According to LAK on r2SCAN geometries, Sb-doped In2O3 (Ia-3, 4.8×10²⁰ cm⁻³, 1.56% of In sites substituted) (uncharged dopants in a regular array, each next to 6 oxygen atoms, r2SCAN lattice as before doping, SOC ignored) (remark: not checked against measurements) has a doped-to-undoped band velocity ratio at the Fermi surface, corrected for supercell band folding of 1.02, an unfolded-band spectral weight at kF of 93 %, a Sb band character at EF of 2.6 % and a site-projected band weight at the Fermi surface (replaced atom, before doping) of 0.9 %.

According to LAK on r2SCAN geometries, InGaZnO4 (R3m) doped with thallium to 7.7×10²⁰ atoms/cm³ (6.25% of the zinc sites) (ordered uncharged dopants in a crystal with separate gallium and zinc layers, r2SCAN-optimized lattice of the undoped material, spin-orbit effects ignored) (remark: not checked against measurements; the mass is rough, as the band is strongly mixed) has a doped-to-undoped band velocity ratio at the Fermi surface, corrected for supercell band folding of 0.88.